First-principles data

crystal & space group & case & theory & result \\
\hline
NbRuSi₂ & Pnma & - & LDA & compression modulus 231 GPa \\
Bi₅As₁₁O₂₃ & P1 & - & r2SCAN+rVV10 & volume 15.5 Å3/atom \\
CsHf₂Sb₂N & P4/mmm & - & r2SCAN & volume 28.2 Å3/atom \\
LaDyO2Cl2 & P4mm & (001) surface & r2SCAN+rVV10 & surface energy σ 0.38 J/m^2 \\
Ta₅Zn & Cmmm & - & r2SCAN & formation energy from the elements -0.02 eV per atom \\
Rb₂Cu₃O₄ & C2/m & - & r2SCAN+U+rVV10 & formation energy from the elements -1.02 eV per atom \\
LiBaSrMg₂AlN₄ & P2₁/m & - & DD-RSH-CAM with spin-orbit coupling & computed bandgap 3.06 eV \\
MgZnAlO₂(BO₃) & Pbam & - & r2SCAN & density ρ 4.22 g/cm³; E_hull (compound itself excluded from the hull) 42 meV/atom; energy of cohesion 5.71 eV per atom \\
(110) C15b HfNi₅ surface & - & - & r2SCAN & surface energy σ 2.43 J/m^2 \\
Bi₂(SeO₄)₃ & R3̄ & - & r2SCAN & volume 18.8 Å3/atom \\
C3F4 & Pbcn & (111) surface & r2SCAN+rVV10 & surface energy σ 0.16 J/m^2 \\
CaGd₇Al₇SiO₂₄ & P1 & - & HSE06 & computed bandgap 6.72 eV \\